Crystal  Space group  Method  Result
CaMoO₆Se  No. 2  DFT-r2SCAN  ΔE_hull 0.0 meV per atom; E_coh 5.13 eV atom⁻¹; mass density 4.33 g cm⁻³
Cr2FeB2  Cmmm  DFT-r2SCAN  V/N 9.0 A^3/atom
PtNiCo₂  No. 51  r2SCAN+SOC  anisotropy constant K 1.67 MJ/m³; magnetic anisotropy energy (MAE) 0.17 meV per magnetic atom; magnetocrystalline anisotropy field μ₀H_A 3.5 T; κ (magnetic hardness) 1.20; theoretical (BH)_max 290 kJ/m³; spin magnetization μ₀M 1.21 T
AlZnPt₆  No. 123  DFT-r2SCAN  main component Vzz of the EFG tensor at Zn 0.58 ×10²¹ V/m²; quadrupole asymmetry parameter for zinc 0.00; absolute value of the nuclear quadrupole coupling constant of zinc 1.70 MHz; frequency of the uppermost Zn NQR line 0.510 MHz; main component Vzz of the EFG tensor at Al -0.23 ×10²¹ V/m²; quadrupole asymmetry parameter for aluminum 0.00
PdTl₃Na₃O₈  No. 166  DFT-HSE06  calculated Eg 2.32 eV
CrBF₅  No. 15  r2SCAN+U  c-axis electron effective mass 2.4 m_e; electron effective mass along b 14 m_e; electron effective mass perpendicular to the bc plane 18 m_e
Ti₃FeBi₅O₁₅  No. 4  r2SCAN+U  hole effective mass along [100] 1.7 m_e; mh* along b 7.5 m_e
IrLiNa₂Br₆  No. 146  DFT-HSE06  calculated minimum direct band gap 3.42 eV; calculated band gap with SOC 3.25 eV; calculated lowest direct bandgap including spin-orbit interaction 3.25 eV
HfTi4Mn  C2/m  DFT-r2SCAN  absolute value of the nuclear quadrupole coupling constant of manganese 22.4 MHz; frequency of the uppermost Mn NQR line 6.34 MHz
CeAgKCl₆  No. 163  r2SCAN+rVV10  normalized first moment of the occupied Ce 4f projected density of states about the VBM -1.66 eV; chlorine 3p occupation number per atom 5.4; normalized first moment of the occupied Cl 3p projected density of states about the VBM -2.27 eV
Ba7H12Br2  P-6  DFT-r2SCAN  electron effective mass m* 1.70 m_e
LiRb₂SbBr₆  No. 225  r2SCAN+SOC  valence-band spin splitting 0.00 meV; valence-band spin-splitting coefficient α 0.00 eV Å; spin-orbit-induced spin splitting in the conduction band 0.00 meV; conduction band spin splitting parameter αc 0.00 eV Å
Zr3RhPd2  Cmmm  DFT-r2SCAN  lightness (L*) 76; color coordinate a* 3; b* coordinate in CIELAB colour space 15; colour coordinate C* (CIELAB) 15
Al₄IrNi₂Co  No. 166  DFT-r2SCAN  aluminum 3p occupation number per atom 2.3; occupied Al 3p band center relative to the Fermi level -4.89 eV
Y₃GeN  No. 63  DFT-r2SCAN  nitrogen 2p occupation number per atom 4.1; occupied N 2p band center relative to the Fermi level -3.62 eV
MnAg₂NaBr₆  No. 146  r2SCAN+U+rVV10  V/N 26.5 A^3/atom